DFT results

DFT-r2SCAN gives FeCuF6 (P42nm, tetragonal) (element: Li) a mean binding energy of lithium atoms occupying interstitial voids of 5.29 eV per atom, an average lithium insertion voltage of 5.29 V, a volume expansion upon Li insertion of 3.1 %, an inserted Li per f.u. of 1 and an energy above the convex hull of competing phases when fully loaded with lithium of 7 meV atom⁻¹. DFT-r2SCAN gives VO5As (P4/n, tetragonal) (element: Li) a mean binding energy of lithium atoms occupying interstitial voids of 3.36 eV per atom, an average lithium insertion voltage of 3.36 V, a volume expansion upon Li insertion of 9.9 %, an inserted Li per f.u. of 1 and an energy above the convex hull of competing phases when fully loaded with lithium of 30 meV atom⁻¹. DFT-r2SCAN predicts that V2CrO7 (C2/m, monoclinic) (element: Li) has a mean binding energy of lithium atoms occupying interstitial voids of 2.75 eV per atom, an average lithium insertion voltage of 2.75 V, a volume expansion upon Li insertion of -11.7 %, an inserted Li per f.u. of 2 and an energy above the convex hull of competing phases when fully loaded with lithium of 128 meV atom⁻¹. r²SCAN+U gives Ti3CrNaO8 (Cm, monoclinic) (element: Li) a mean binding energy of lithium atoms occupying interstitial voids of 1.28 eV per atom, an average lithium insertion voltage of 1.28 V, a volume expansion upon Li insertion of 2.8 %, an inserted Li per f.u. of 1 and an energy above the convex hull of competing phases when fully loaded with lithium of 41 meV atom⁻¹.